Calculated properties

hexagonal ordered In$_{0.5}$Ga$_{0.5}$Se (P6$_{3}$mc), Ge-for-Ga substitution (Ge$_{\mathrm{Ga}}$), under -1.5% of biaxial strain in the (0001) plane, 1 in 8 / LDA (remark: doubtful: it includes the strain energy of another functional's geometry) / substitution energy E$_{sub}$: 1.43 eV
Cd3SSeTe (Imm2), (010) surface, 11.1 Å film / PBE / average nearest-neighbor distance ⟨d$_{NN}$⟩: 2.631 Å / distance between the top and bottom atomic planes of the slab: 9.581 Å / separation of the closest pair of atoms: 2.516 Å
orthorhombic titanium oxide (TiO$_{2}$) (Imma), N-for-O substitution (N$_{\mathrm{O}}$) (site 1 of 2), under +3% of biaxial strain in the (100) plane, 12.5% N / PBEsol / calculated largest gap near E$_{F}$: 0.852 eV / calculated energy gap between occupied and unoccupied states: 0.000 eV [experiment: undoped TiO2 (anatase, I41/amd): band gap = 3.2 eV]
orthorhombic intermetallic TiMo (Cmmm) / PBE / density of states N(E) averaged over approximately E$_{F}$ ± 0.2 eV: 1.146 states/eV per atom / ⟨v$_{F}$⟩: 4.618 10⁵ m/s
rhombohedral ordered Mg$_{0.4}$Cd$_{0.2}$Zn$_{0.4}$O (R3m), neutral Cd on the Zn site (Cd$_{\mathrm{Zn}}$) (site 1 of 2), 30-atom cell, from the pure elements / SevenNet-0 (machine-learned potential) / formation energy: 0.99 eV
In3AlN4 (Pmc21) / GFN1-xTB (tight binding) / atomic volume: 16.0 A^3/atom
Li6VCl8 (Fm-3m) / PBE / maximum spin magnetic moment on a single atom: 3.128 Bohr magnetons
ScGaAl2O6 (R3) / LDA / enthalpy of formation: -3.20 eV/atom
rhombohedral ordered InP$_{0.2}$As$_{0.8}$ (R3m) / SevenNet-l3i5 (machine-learned potential) / B$_{0}$: 50 GPa
monoclinic aluminum gallium phosphide (AlGa$_{5}$P$_{6}$) (Cm), (010)-oriented surface, 11.7 Å film / PBEsol / calculated band gap E$_{g}$: 1.08 eV
rhombohedral ordered CdS$_{0.2}$Te$_{0.8}$(11$\bar{2}$0) surface (R3m), 4.6 Å film / PBE / ionization energy: 5.51 eV
rhombohedral intermetallic RuNi(10$\bar{1}$0) surface (R$\bar{3}$m), 4.5 Å film / PBE / density of states N(E) averaged over approximately E$_{F}$ ± 0.2 eV: 2.049 states/eV per atom
gamma′-Co$_{3}$Ti(111) surface, 6.1 Å film / r2SCAN (remark: doubtful) / E$_{vac}$ − E$_{F}$: 4.99 eV
YLuSiGeO7 (P1) / PBEsol / calculated band gap E$_{g}$: 4.30 eV
rock salt PbSe(001) surface (Fm$\bar{3}$m), 15.3 Å film / HSE06@PBE / ionization energy: 4.63 eV
trigonal Ge$_{2}$SbAuTe$_{5}$ (P3m1) / PBEsol / lattice constant a: 4.187 Å / c: 15.64 Å / crystal density: 7.706 g/cm3 / average nearest-neighbor distance ⟨d$_{NN}$⟩: 2.901 Å / separation of the closest pair of atoms: 2.790 Å